Simulation summary

Within HSE, an N dangling bond backed by three Ga, with the N replaced by Se, near the SiO₂/polar GaN interfaces (1.0 Å deep in GaN, interface 2, N-face (0001̄) GaN/SiO₂) (remark: one site in one model; shallow levels aren't counted; includes a wider rearrangement of the stack; its depth differs with its charge) is found to have a stable charge with the Fermi level at the VBM of GaN of 2 e and a stable charge with the Fermi level at the CBM of GaN of 0.00 e. A surface W atom (bonded to H and 10 W, and to C of the adsorbate; level with the adsorbate-free surface's top heavy atom) beside intact adsorbed (benzene)(1,3-cyclohexadiene)ruthenium on W(110) (clean surface) (adsorbate coverage of 0.88 per nm²) was studied in PBEsol ΔSCF on r2SCAN+rVV10 geometries (remark: its lab check passed, but had no case like this; partly dissociated, with a bond stretched by over 18%), where its core-level W 4f7/2 binding energy (from the Fermi level, calibrated to one measured line) equals 31.12 eV and its core-level W 4f7/2 binding-energy shift (relative to the substrate's own line) equals -0.27 eV. Within r2SCAN+rVV10, the band of the O-H stretch of OH bonded to Si (one mode per cell) at the reacting site before the step O-SiMe3* + Sn(NMe2)4 → O-Sn(NMe2)3* + SiMe3(NMe2) (earlier: SiMe3(NMe2) binds at O-H and loses NMe2 as HNMe2) on alpha-cristobalite SiO₂ (101) surface carrying 4.9 × 10¹⁴ single silanols/cm² (1.6 nm² supercell) (remark: not checked against measurements) is found to have an infrared intensity (per cell, field normal to the surface) of 29 km/mol. Within DD-PBE0 on HSE06 geometries, Hf on Al's site next to Hf on Al's site in α-Al2O3 [R-3c] (charge 0, spin 1, about Ci symmetry, nucleus: Al with 6 O at 1.84 to 1.99 Å, 3.27 Å from the atom with the most spin, mean of 2 alike) (remark: the ground state is unsure) is found to have a quadrupole coupling eQVzz/h of ²⁷Al of -3.00 MHz and a net spin on the atom (in its Voronoi cell) of 0.005 electrons.